Calculations on gamma′-Ni3Al [Pm-3m] (+3.6% biaxial strain in the (110) plane) with SOGGA (remark: without LO-TO splitting) yield a maximum zone-center phonon frequency (no LO-TO splitting) of 352 1/cm.
Calculations on RuMn [#166] with PBEsol (remark: not the ground state; doubtful; without LO-TO splitting) yield a maximum zone-center phonon frequency (no LO-TO splitting) of 255 1/cm.
Calculations on Cd5SeTe4 [I-4m2] with r2SCAN (remark: without LO-TO splitting) yield a maximum zone-center phonon frequency (no LO-TO splitting) of 171 1/cm.
With PBEsol, we obtain for SrPd$_2$In [#194] (remark: without LO-TO splitting) a maximum zone-center phonon frequency (no LO-TO splitting) of 189 1/cm.
Calculations on PdCu$_2$Ga [#123] with MACE-MPA-0 (machine-learned potential) (remark: without LO-TO splitting) yield a maximum zone-center phonon frequency (no LO-TO splitting) of 205 1/cm.
With PBEsol, we obtain for AgNa$_2$LaI$_6$ [#146] (using the KNa$_2$LaI$_6$ cell parameters) (remark: without LO-TO splitting) a maximum zone-center phonon frequency (no LO-TO splitting) of 141 1/cm.
Calculations on Co4CuAgAl2 [Cmmm] (+4.5% biaxial strain in the (001) plane, other dimensions held) with PBEsol (remark: without LO-TO splitting) yield a maximum zone-center phonon frequency (no LO-TO splitting) of 308 1/cm.
With HSE06, we obtain for anti-ReO3-type sodium nitride (remark: without LO-TO splitting) a maximum zone-center phonon frequency (no LO-TO splitting) of 388 1/cm.